First-principles data

1. B2 NiMn [Pm-3m], -0.8% uniaxial strain along [110]: LDA density of states within about 0.2 eV of the Fermi level 0.791 states/eV per atom, mean Fermi velocity 3.277 10⁵ m/s, spin polarisation near the Fermi level -64.37 %, largest spin moment on one atom 3.343 μB
2. Ca3AlO [Pm-3m], -0.5% uniaxial strain along [110]: HSE03 (remark: doubtful: the k-mesh, or the interpolation on it, may be too coarse; without LO-TO splitting) top optical phonon 284 cm-1
3. Ca4S3Se [P4/mmm]: r²SCAN+SOC volume 23.9 Å³/atom
4. zinc-blende HgTe: N12-SX theoretical band gap 0.00 eV; vs observed: band gap 0.0 eV (zincblende, 298 K, zero-gap, direct)